Simulation summary

Si–O bond cleavage in Si(OH)3-OH by F⁻ in aqueous solution, with 1 more explicit water and 1 M etchant, adduct-forming associative path; PBE0-D3(BJ)/SMD//B3LYP-D4 (remark: this method missed its lab check; with so few waters the separated reactants lie too high, so the etchant seems too reactive); relative Gibbs energy of the pre-reactive complex (25 °C, separated reactants as zero) -18.5 kJ mol⁻¹; Gibbs free energy change at 25 °C from the separated reactants to transition state 1 (Si-F bond-forming step) 6.9 kJ mol⁻¹; ΔG(INT) vs. separated reactants (adduct, 25 °C) -6.2 kJ mol⁻¹; free energy of the second transition state (Si–O bond breaking and hydrogen transfer) with respect to the isolated reactants at 25 °C 43.3 kJ mol⁻¹; G_rel of the product complex (25 °C, reference: infinitely separated reactants) -5.9 kJ mol⁻¹
TS2 (Ge–Si hydrolysis assisted by NH3, SiGe model cluster GeH3-SiH3, aqueous phase), 3 further explicit waters, etchant at 1 mol/L, direct path with no adduct; at this point: H transfer; B3LYP-D4/C-PCM; distance between the central Ge and the leaving Si 4.203 Å; imag. freq. (abs. value) 1140 cm-1
amorphous In-Ga-Zn oxide (In:Ga:Zn = 1:2:1), Ga atom (with a share of the trapped electrons; neighbours O at 1.89, 1.95 and 1.96 Å; nearest metal Ga at 2.49 Å; 2.61 Å from the defect) at interstitial H (charge -1; as a hydroxyl; nearest metals Zn at 2.3 Å, Ga at 2.6 Å, In at 2.7 Å, In at 2.7 Å and In at 2.8 Å); r2SCAN ΔSCF (remark: not checked against measurements; a learned potential made the glass; metals trap two of the electrons, and in HSE06 such forms are almost never as stable as charge +1; includes a lasting rearrangement of the glass; without the cell's charged background, about 0.2 eV higher per unit of positive charge); Ga 2p XPS binding energy shift vs. the mean over Ga atoms in the defect-free film 0.04 eV
top-layer PtSSe (S-Pt-Se from the bottom) over bottom-layer GaS, AbbA BcA stacking, site order bottom to top, uppercase = anion, coherently strained layers; optB86b-vdW (remark: not checked against measurements; sensitive to the choice of valence shells); van der Waals gap (distance between facing atomic planes) 2.929 Å
product complex of the gas-phase protolysis TaH2(CH3O)Cp2 + CH3OH → TaH(CH3O)2Cp2 + H2, S = 0; PW6B95-D3(BJ)//ωB97X-D3(BJ) (remark: not checked against measurements); enthalpy minus the summed enthalpies of the isolated reactants, all at 298 K -56.6 kJ mol⁻¹
the reaction Zr(CH3CH(CH2)CH3)F3* → Zr(CH3C(CH2)CH3)F3* + H* on Al-terminated D023-ZrAl3(110); harmonic transition-state theory on optB88-vdW//rev-vdW-DF2 (remark: the same calculation in rev-vdW-DF2 missed its lab check on barriers; the barrier may be too low, as DFT didn't follow the whole path); log10 of the rate constant of the forward reaction in s⁻¹ at 200 °C 10.4; log10 of the rate constant of the forward reaction in s⁻¹ at 300 °C 11.0; log10 of the rate constant of the forward reaction in s⁻¹ at 400 °C 11.3; log10 of the reverse rate constant in s⁻¹ at 300 °C, per site at unit coverages 10.1
Al3Sc (Pm-3m, cubic), substitutional Ga on the Sc sublattice at an anti-phase boundary on (111), displacement vector 1/2[1-10], relative to its bulk site; PBEsol on rescaled r2SCAN geometries (VASP) (remark: not checked against measurements; the reference site may not be converged); segregation energy at a site with 11 aluminum and 1 scandium neighbours, 1.2 Å from the fault centre -0.707 eV; site energy ΔE for 12-fold Al coordination, 3.5 Å from the central plane of the planar defect -0.188 eV
CH2CH(CH2)NC(CH2)NC(CH2)CH2* → CH2C(CH2)NC(CH2)N* + CH2CHCH2* on the Ni/Si-terminated NiSi(010) surface (b < a < c); optB88-vdW//rev-vdW-DF2 (remark: not checked against measurements; the surface itself rearranges); ΔE_rxn (species adsorbed separately) 0.09 eV
c-In2O3, gallium-vacancy pair (GaIn–VIn), on In bonded to 6 O at 2.19 Å on average and In bonded to 6 O at 2.19 Å on average, magnetization 1 μB per cell at charge 0 and 0 μB per cell at charge -1; DD-r2SCAN (remark: such values missed their lab check); Franck–Condon shift dFC in charge state 0, from the geometry of charge state -1 1.49 eV; Huang–Rhys factor in charge state 0, starting from the geometry of charge state -1 42; accepting-mode phonon energy ħΩ for charge state 0, along the 0/-1 configuration coordinate 33 meV; Franck–Condon shift dFC in charge state -1, from the geometry of charge state 0 1.54 eV; Huang–Rhys factor in charge state -1, starting from the geometry of charge state 0 44; accepting-mode phonon energy ħΩ for charge state -1, along the 0/-1 configuration coordinate 32 meV
O2(ad) → 2 O(ad) on the MeCp-precovered Ir(211) surface, 1.6 MeCp per nm², slab area 1.82 × 10⁻¹⁴ cm² per cell; harmonic transition-state theory on rev-vdW-DF2 (remark: this method missed its lab check on clean surfaces' barriers; an adsorbed state may be short-lived; no saddle was found on the path); log10 of the rate constant of the forward reaction in s⁻¹ at 200 °C 12.9; log10 of the rate constant of the forward reaction in s⁻¹ at 300 °C 13.0; log10 of the rate constant of the forward reaction in s⁻¹ at 400 °C 13.0
tetragonal P4mm PbZr0.5Ti0.5O3(001) ferroelectric capacitor with V(001) electrodes under short-circuit boundary conditions, 16 cation planes thick, ending in (Zr,Ti)O2 below and PbO above, ordered alloy, bcc V strained to fit the film, single domain, polarized toward the top interface; PBEsol on r2SCAN+rVV10 geometries (remark: the same calculation in HSE06 missed its lab check; the electrode is strained by up to 5.3%; a band edge is near the Fermi level in r2SCAN+rVV10, so carriers may spill into the film); electron barrier height for polarization directed away from the interface 0.05 eV; electron Schottky barrier height with polarization pointing toward the interface 0.49 eV; hole barrier Φh at the interface with negative bound polarization charge 2.34 eV; hole SBH at the interface on the head side of the polarization vector 1.90 eV
alpha-CaF2, diffusion of the Zn_{Ca}-V_{Ca} complex, path: the lowest for long-range travel, charge -2; HSE06 (remark: a rival form or path lies close; not checked against measurements); migration volume (positive if pressure raises the barrier) 13.3 Å3; dE_m/dε for in-plane biaxial strain, (001) plane (ε > 0 in tension, min. over orientations) -164 meV/%; strain derivative of the migration barrier for biaxial strain in the (001) plane (tensile positive), maximum over orientations -34 meV/%; minimum strain derivative of the migration barrier over orientations, uniaxial stress along [110] (tensile strain positive) -71 meV/%; max. dE_m/dε over orientations (uniaxial stress ∥ [110], tensile ε > 0) 43 meV/%
reaction Ti(CH3)2Cp2* → Ti(CH3)2(Cp)* + (Cp)* on Si-terminated C54-TiSi2(111) precovered with 8.8 Cl per nm², slab area 1.82 × 10⁻¹⁴ cm² per cell; harmonic transition-state theory on rev-vdW-DF2 (remark: this method missed its lab check on clean surfaces' barriers; the barrier may be far too high, as the path may not begin at the reactant's lowest pose; the surface itself rearranges; counts from the reactant's rearranged layer; the top may be too high, as its layer is in a higher form than the reactant's; may include a further rebuilding of the surface; a lower path may have been missed; only an estimate, as no saddle converged; may be too fast, as any rise to the separated fragments isn't counted); log10 γ (reaction probability per gas-phase collision with the surface, no blocking by the layer, 300 °C) -15.9
planar-constrained hexagonal h-AlN with 12.5% of the cations replaced by Mg and 12.5% by Ge, cell and ions relaxed to zero stress, single Al36Mg6Ge6N48 SQS cell; r2SCAN (remark: not checked against measurements); relative energy with respect to the wurtzite phase 243.6 meV per formula unit
cyclo[C(CH3)(O)CHCHCHCH]* + O* → cyclo[C(CH3)(O)CHCCHCH]* + OH* on Rh(100); rev-vdW-DF2 (remark: this method missed its lab check); activation energy Ea (reference: reactants adsorbed separately) 1.43 eV
amorphous oxide with a metal composition of In:Ga:Zn = 2:1:3, O atom (bonded to 2 In and 2 Zn; 3.08 Å from the defect) at an O vacancy holding one H (charge -1; as H on metal; the missing O was bonded to 2 In and 2 Zn; nearest metals Zn at 1.5 Å, In at 1.7 Å, Zn at 2.1 Å, In at 2.5 Å and In at 3.5 Å); r2SCAN (remark: not checked against measurements; a learned potential made the glass; it may ionize in a larger cell; metals trap two of the electrons, and in HSE06 such forms are almost never as stable as charge +1; without the cell's charged background, about 0.2 eV higher per unit of positive charge; with the core hole its sign may differ); initial-state O 1s core-level binding energy shift relative to the O average in the defect-free film -0.29 eV; O 1s binding energy shift without final-state effects, relative to the same atom in the absence of the defect -0.08 eV
a shorted capacitor of polar (Pca21) Hf0.5Zr0.5O2 (001) between Mo(110) electrodes, 8 cation planes thick, ordered alloy, bcc Mo strained to fit the film, abrupt single-domain model, polarization counted from cubic fluorite, with Ru in place of the metal of the electrode's first plane at its top interface, polarized away from the top interface; TASK on r2SCAN+rVV10 geometries (remark: not checked against measurements); through-thickness electric field in the film (positive along P, negative against it) -2.3 MV/cm
bulk AlSb (F-43m) in which 1.56% of the aluminum sites are occupied by germanium (impurity density 2.7×10²⁰ cm⁻³), non-SOC calculation, ordered array of charge-neutral dopants, undoped r2SCAN+rVV10 cell parameters; LAK on r2SCAN geometries (remark: not checked against measurements); doping-induced shift of the lowest sublevel of the split Ec (minority spin, ↓) -0.255 eV; weight of the conduction band minimum (CBM) state in its lowest split level, minority spin 11 %; doping-induced shift of the second-lowest level of the split conduction band edge (minority spin) 0.020 eV; minority-spin spectral weight of the second-lowest CBM sublevel 87 %
a-InGaZnO4, Zn atom (bonded to 4 O; 2.44 Å from the defect) at interstitial H (charge -1; as H on metal; nearest metals In at 1.8 Å, In at 2.2 Å, Zn at 2.4 Å, Ga at 3.1 Å and Ga at 3.3 Å); HSE06 on r2SCAN geometries (remark: such values missed their lab check; a learned potential made the glass; usually not the lowest form at this charge; includes a lasting rearrangement of the glass); C_Q(⁶⁷Zn) -22.3 MHz
NiAl (Pm-3m, cubic), random distribution of Ag on the Al sublattice, 11.8 defects per 100 lattice sites, i.e. 24% of the Al sublattice; PBEsol; DOS at EF 0.49 states/(eV atom)
Mo (Im-3m), ordered alloy with Hf on 1 of 16 Mo sites, neutral Mo15Hf cell of symmetry Pm-3m, in tension along [100], other stresses relaxed; r2SCAN; true axial stress σt under 1% tensile strain 3.70 GPa; true axial stress σt under 2.5% tensile strain 8.91 GPa; true axial stress σt under 5% tensile strain 16.6 GPa; true axial stress σt under 7.5% tensile strain 22.9 GPa; true axial stress σt under 10% tensile strain 27.4 GPa; true axial stress σt under 12.5% tensile strain 29.2 GPa
zinc-blende SiGe, silver dopant on a silicon site (AgSi), an ordered alloy, charge -2, spin 1/2, about C1 symmetry, nucleus: Si with 4 Ge at 2.39 to 2.41 Å, 6.06 Å from the atom with the most spin; PBEsol on HSE06 geometries (remark: the isotropic part lacks core polarization); Fermi-contact hyperfine coupling a for silicon-29 -13.8 MHz; ²⁹Si dipolar hyperfine coupling T (A∥ = a_iso + 2T) -2.87 MHz
the aqueous cleavage of the Si-P bond of SiH2(OH)-PH2 (a cluster model of phosphorus-doped silicon) by water (helped by NH3), 3 further explicit waters, etchant at 1 mol/L, associative path; ωB97M-V/C-PCM//B3LYP-D4 (remark: this method missed its lab check; the change with temperature is unreliable); decadic logarithm of the Eyring–Polanyi rate per bond in s⁻¹ at 80 °C with etchant at 1 mol dm⁻³ 3.7
the reaction CH3CC* → CH2CC* + H* on Hf/N-terminated HfN(100); harmonic transition-state theory on r2SCAN+rVV10//rev-vdW-DF2 (remark: the same calculation in rev-vdW-DF2 missed its lab check on barriers); log10 of the rate constant of the forward reaction in s⁻¹ at 200 °C 2.7; log10 of the rate constant of the forward reaction in s⁻¹ at 300 °C 4.4; log10 of the rate constant of the forward reaction in s⁻¹ at 400 °C 5.5; log10 of the reverse rate constant in s⁻¹ at 300 °C, per site at unit coverages 0.5